Calculated properties

Im-3m Ta(110) on Fm-3m ZrO2(111)
functional: r²SCAN+rVV10 with HSE06 band edges
remark: this method failed a lab check: a barrier's change between two metals on one substrate
n-type Schottky barrier: 1.17 eV
p-type Schottky barrier: 3.82 eV

Fm-3m Pt(111) on P63mc CdS(0001)A
functional: r²SCAN+rVV10 with HSE06 band edges
remark: this method failed a lab check: a barrier's change between two metals on one substrate
n-type Schottky barrier: 1.25 eV
p-type Schottky barrier: 0.942 eV
experiment: Pt on CdS: Schottky barrier for electrons = 1.1 eV (300 K, n-type; average where reported values spread)

Pd$_{4}$Se(100) deposited on ilmenite-type CaSnO$_{3}$(10-14)
functional: r²SCAN+rVV10 with HSE06 band edges
remark: this method failed a lab check: a barrier's change between two metals on one substrate
n-type Schottky barrier: 1.50 eV
p-type Schottky barrier: 3.30 eV

Au(111) deposited on GaP(111)A, coincidence cell 2
functional: r²SCAN+rVV10 with HSE06 band edges
remark: this method failed a lab check: a barrier's change between two metals on one substrate
n-type Schottky barrier: 1.55 eV
p-type Schottky barrier: 0.660 eV
experiment: Au on GaP: Schottky barrier for electrons = 1.28 eV (n-type, photoresponse threshold), Schottky barrier for holes = 0.72 eV (p-type, internal photoemission)

VNi$_{3}$(101) deposited on NaMgAs(101), coincidence cell 3
functional: r²SCAN+rVV10 with HSE06 band edges
remark: this method failed a lab check: a barrier's change between two metals on one substrate
n-type Schottky barrier: 0.444 eV
p-type Schottky barrier: 1.31 eV

Hf(0001)–monolayer GaSe interface
functional: r²SCAN+rVV10 with HSE06 band edges
remark: the sheet didn't stay whole; this method failed a lab check: a barrier's change between two contacts, against spectra
n-type Schottky barrier: 1.51 eV
p-type Schottky barrier: 1.48 eV

monolayer MoSe2 on TaC(100)
functional: r²SCAN+rVV10 with HSE06 band edges
remark: this method failed a lab check: a barrier's change between two contacts, against spectra
n-type Schottky barrier: 0.309 eV
p-type Schottky barrier: 1.50 eV

I4/mmm La2BiO2(101) on P42/mbc SeO2(100)
functional: r²SCAN+rVV10 with HSE06 band edges
remark: this method failed a lab check: a barrier's change between two metals on one substrate
n-type Schottky barrier: 2.11 eV
p-type Schottky barrier: 2.90 eV

Ta(110) deposited on Ba$_{3}$V$_{2}$O$_{8}$(01-12)
functional: r²SCAN+rVV10 with HSE06 band edges
remark: this method failed a lab check: a barrier's change between two metals on one substrate
n-type Schottky barrier: 0.868 eV
p-type Schottky barrier: 4.47 eV

Pt(110) deposited on SrN$_{2}$O$_{6}$(110), coincidence cell 2
functional: r²SCAN+rVV10 with HSE06 band edges
remark: this method failed a lab check: a barrier's change between two metals on one substrate
n-type Schottky barrier: 1.66 eV
p-type Schottky barrier: 4.12 eV

Fddd TiGe2(001) on Fm-3m CaSe(100)
functional: r²SCAN+rVV10 with HSE06 band edges
remark: this method failed a lab check: a barrier's change between two metals on one substrate
n-type Schottky barrier: 1.02 eV
p-type Schottky barrier: 1.83 eV

Zr$_{3}$Al$_{3}$C$_{5}$(0001) deposited on GeSe(100)
functional: r²SCAN+rVV10 with HSE06 band edges
remark: this method failed a lab check: a barrier's change between two metals on one substrate
n-type Schottky barrier: 0.0817 eV
p-type Schottky barrier: 1.25 eV

film of Sm on CdSe(000-1)
functional: r²SCAN with HSE06 band edges
remark: this method failed a lab check: a barrier's change between two contacts on one III–V crystal; this method failed a lab check: a barrier's change between two nitrides or other such compounds on Si or Ge; 4f levels left out
n-type Schottky barrier: -0.593 eV
p-type Schottky barrier: 2.01 eV

ZrPtGe(001) deposited on KLuS$_{2}$(0001)
functional: r²SCAN+rVV10 with HSE06 band edges
remark: this method failed a lab check: a barrier's change between two metals on one substrate
n-type Schottky barrier: 3.00 eV
p-type Schottky barrier: 0.279 eV

AlB2-type YSi$_{2}$(10-11) deposited on AgTcO$_{4}$(001)
functional: r²SCAN+rVV10 with HSE06 band edges
remark: this method failed a lab check: a barrier's change between two metals on one substrate
n-type Schottky barrier: 0.203 eV
p-type Schottky barrier: 2.31 eV

I4/mcm W5Si3(110) on Cmcm Al2TiO5(010)
functional: r²SCAN+rVV10 with HSE06 band edges
remark: this method failed a lab check: a barrier's change between two metals on one substrate
n-type Schottky barrier: 0.438 eV
p-type Schottky barrier: 4.28 eV

Pt(111) deposited on CeO$_{2}$(111), coincidence cell 3
functional: r²SCAN+rVV10 with HSE06 band edges
remark: this method failed a lab check: a barrier's change between two metals on one substrate
n-type Schottky barrier: 0.778 eV
p-type Schottky barrier: 2.70 eV

TaN(10-10) (P-6m2) deposited on SrSe(100)
functional: r²SCAN+rVV10 with HSE06 band edges
remark: this method failed a lab check: a barrier's change between two metals on one substrate
n-type Schottky barrier: 2.47 eV
p-type Schottky barrier: 0.467 eV

Cmcm CrB(021) on R-3c Ga2O3(0001)
functional: r²SCAN+rVV10 with HSE06 band edges
remark: this method failed a lab check: a barrier's change between two metals on one substrate
n-type Schottky barrier: 0.829 eV
p-type Schottky barrier: 3.81 eV

amorphous Al0.8Sc0.2O0.91N0.39 on GaN
functional: r²SCAN with hybrid band edges
remark: a learned potential made the glass; this method failed a lab check: barrier for electrons
conduction band offset of Al$_{0.8}$Sc$_{0.2}$O$_{0.91}$N$_{0.39}$ with respect to GaN: 1.61 eV

film of AuGa$_{2}$ on GaAs(001)
functional: r²SCAN with HSE06 band edges
remark: this method failed a lab check: a barrier's change between two contacts on one III–V crystal; this method failed a lab check: a barrier's change between two nitrides or other such compounds on Si or Ge
n-type Schottky barrier: 0.851 eV
p-type Schottky barrier: 0.374 eV

Ag(111) deposited on SrZn$_{2}$P$_{2}$(10-11), coincidence cell 4
functional: r²SCAN+rVV10 with HSE06 band edges
remark: this method failed a lab check: a barrier's change between two metals on one substrate
n-type Schottky barrier: 0.691 eV
p-type Schottky barrier: 0.755 eV

PtSe$_{2}$(0001) deposited on CaIr$_{2}$P$_{2}$(0001)
functional: r²SCAN+rVV10 with HSE06 band edges
remark: this method failed a lab check: a barrier's change between two metals on one substrate
n-type Schottky barrier: 0.389 eV
p-type Schottky barrier: 0.282 eV

La$_{2}$BiO$_{2}$(101) deposited on As$_{2}$Se$_{3}$(010)
functional: r²SCAN+rVV10 with HSE06 band edges
remark: this method failed a lab check: a barrier's change between two metals on one substrate
n-type Schottky barrier: 0.971 eV
p-type Schottky barrier: 0.994 eV